Computed values

Formula; Space group; Theory; Result
monoclinic Ge1 P2 Se2 Zn3; Pm; HSE06; "calculated minimum direct energy gap 0.59 eV; calculated E_gap with SO coupling 0.57 eV"
monoclinic Tl2BaO4 (thallium barium oxide); P2_1/m; r2SCANh; "calculated minimum direct energy gap 2.03 eV; crystallographic density D_x 8.51 g cm⁻³; formation energy with respect to competing phases 30 meV/atom"
monoclinic gallium vanadate; P2/c; HSEsol; "calculated minimum direct energy gap 5.34 eV; crystallographic density D_x 3.27 g cm⁻³; formation energy with respect to competing phases 9 meV/atom"
Ag2InAlTe4; I-4; HSE06; calculated minimum direct energy gap 1.48 eV
pyrite-type CdSe2; -; HSE06; calculated minimum direct energy gap 1.72 eV
monoclinic Ge1 Se3 Si1; C2/m; HSE06; "calculated minimum direct energy gap 1.57 eV; calculated E_gap with SO coupling 1.54 eV"
NbTeCl3OF4; Cm; HSE06; "calculated minimum direct energy gap 4.93 eV; calculated E_gap with SO coupling 4.69 eV"
hexagonal S1 Se3 W2; P-6m2; HSE06; calculated minimum direct energy gap 1.04 eV
monoclinic YMg3Al5C6 (yttrium magnesium aluminum carbide); Cm; r2SCANh; "calculated minimum direct energy gap 2.32 eV; crystallographic density D_x 3.36 g cm⁻³"
tetragonal silicon ditelluride; I-42d; HSE06; calculated minimum direct energy gap 2.22 eV
hexagonal Be2W3O8 (beryllium tungsten oxide); P6_3mc; HSE06; "calculated minimum direct energy gap 2.81 eV; calculated E_gap with SO coupling 2.67 eV"
MgNiO2; P4/mmm; r2SCANh; "calculated minimum direct energy gap 4.29 eV; crystallographic density D_x 5.26 g cm⁻³; formation energy with respect to competing phases -4 meV/atom"